Simulation summary

According to PBEsol, TiSi in Cmcm has a ρ(300 K) of 15 uOhm cm. Experiment gives TiSi (Pnma) a resistivity of 63 μΩ cm (298 K).
At the r2SCAN level, CuZn₃ in P6₃/mmc shows a ρ(300 K) of 4 uOhm cm.